Calculated properties

According to HSE06 hybrid DFT, gittinsite (CaZrSi2O7) has a calculated band gap of 6.6 eV.
At the DD-PBE0 level, Na2LaO6I (R-3) (+2% biaxial strain parallel to (11-20)) shows a calculated band gap of 5.6 eV.
At the DFT (PBEsol) level, Ba3MgO4 (Cmmm) shows a calculated band gap of 1.7 eV.
According to DD-r2SCANH, BaCuAgGeS3Se (P1) (lattice parameters set to SrCuAgGeS3Se values) has a calculated band gap of 1.7 eV.
At the HSE06 hybrid DFT level, CsCuAlF6 (C2) shows a calculated band gap of 4.6 eV.
According to optB88-vdW, ordered In0.5Al0.25Ga0.25As0.5Sb0.5 (Pm) has a calculated band gap of 0.0 eV.
At the GLLB-SC level, Cs3TaS2Se2 (Fmm2) shows a calculated band gap of 4.4 eV.
According to r2SCAN meta-GGA, BaGeSb (P-6m2) (lattice parameters set to BaGeAs values) has a calculated band gap of 0.0 eV.
At the HSE06 hybrid DFT level, Al4PAs2Sb (R3m) (+3% uniaxial strain along [0001]) shows a calculated band gap of 0.9 eV.
At the DFT (PBEsol) level, Au5Al (P-62m) shows a calculated band gap of 0.0 eV.
According to HSE06 hybrid DFT, Mg3Cd2ZnTe6 (P-4m2) has a calculated band gap of 2.4 eV.
According to r2SCAN meta-GGA, ordered Cd0.6Zn0.4Se0.6Te0.4 (Cm) has a calculated band gap of 0.9 eV.